First-principles data

crystal & symmetry & case & functional & remark & result \\
\hline
MgCdHgS3 & C2221 & - & DFT (r2SCAN) & - & theoretical electronic band gap 1.5 eV \\
PtN2 & Pa-3 & +1% uniaxial strain along [001] & PET-OMat-S (machine-learned potential) & - & ΔE vs. the undeformed cell 1.809 meV atom⁻¹; uniaxial stress σ (positive in tension) 6.176 GPa \\
Cu$_{2}$HPS$_{4}$ & P1 & - & DFT (LDA) & - & average volume per atom 15 Å³/atom \\
Ba$_{2}$AlNbO$_{6}$ (barium aluminum niobate) & Fm$\bar{3}$m & biaxial ε$_{∥}$ = +2%, (111) plane & LAK & - & theoretical min. direct gap 3.515 eV \\
Zr$_{2}$WSi$_{2}$ & P4/mbm & - & LAK & - & reflectance R at λ = 589 nm 50.10 %; optical constant n at 589 nm 3.515; optical extinction coefficient at a wavelength of 589 nm 2.791; optical constant n at 193 nm 2.191; optical extinction coefficient at a wavelength of 193 nm 1.998 \\
RhNi$_{7}$ & Fm$\bar{3}$m & biaxial ε$_{∥}$ = -2.4%, (001) plane & DFT-PBEsol & - & ΔE vs. the undeformed cell 12.84 meV atom⁻¹; average in-plane stress (tensile positive) -7.998 GPa \\
TaMoN & P4/nmm & +2% [001] uniaxial strain, lateral dimensions fixed & PET-OMAD-S (machine-learned potential) & - & ΔE vs. the undeformed cell 7.929 meV atom⁻¹; uniaxial stress σ (positive in tension) 10.09 GPa \\
Mn$_{2}$Fe$_{3}$Pt$_{2}$Ni & Pmm2 & - & DFT-PBEsol & not the ground state; doubtful: it relaxed to a cell whose proportions differ from the given one's by over 8% & lowest zone-centre optic mode frequency (negative when imaginary) 55.16 cm⁻¹ \\
Ti$_{2}$VPtN & P4/mmm & biaxial ε$_{∥}$ = -1.5%, (110) plane & DFT (r2SCAN) & - & average volume per atom 13 Å³/atom \\
PdIn3Bi3 & I4mm & - & hybrid DFT (HSE06) & - & E$_{f}$ -0.1 eV per atom \\
In$_{7}$GaSb$_{5}$As$_{3}$ & P3m1 & - & PET-OMat-S+D3(BJ) (machine-learned potential) & - & second-order elastic constant C$_{44}$ 14.14 GPa; VRH Poisson's ratio 0.322; H$_{V}$ (empirical estimate) 2.695 GPa; polycrystalline P-wave velocity 3.498 km s⁻¹; polycrystalline transverse sound velocity 1.794 km s⁻¹; θ$_{D}$^el 188.5 K \\
Ru$_{4}$FeAl$_{3}$ & P4/mmm & -0.75% [001] uniaxial strain & DFT-PBEsol & - & theoretical electronic band gap 0.0 eV \\